{"formula": "F/Si(100)-(2×1) (1 ML, one F per dimer atom)", "case": "surface Si atom (bonded to 3 Si, and to C of the adsorbate; 1.4 Å below the adsorbate-free surface's top heavy atom) beside reacted AlMe2Cl (split into CH3AlClF (with F from the slab, on F) and CH3 (on Si)), adsorbed at an areal density of 0.85/nm²", "xc": "HSE06 ΔSCF on r²SCAN+rVV10 geometries", "remark": "its lab check passed, but had no case like this; other products may be lower", "Si 2p3/2 XPS binding energy referred to the vacuum level of the surface before adsorption and calibrated to a single measured peak [eV]": 105.84, "E_B(Si 2p3/2) − E_B(substrate Si 2p3/2) [eV]": 0.12}
{"formula": "amorphous SiO2 with 4.1 F per nm²", "xc": "r²SCAN ΔSCF on r²SCAN+rVV10 geometries", "remark": "its lab check passed, but had no case like this; one small patch, and a learned potential made the glass; the surface is metastable, as it has a lower form", "vacuum-referenced Si 2p3/2 XPS binding energy of the interior component at a depth of roughly 5 Å (calibrated to a single measured peak) [eV]": 109.51, "vacuum-referenced O 1s XPS binding energy of the interior component at a depth of roughly 5 Å (calibrated to a single measured peak) [eV]": 538.80}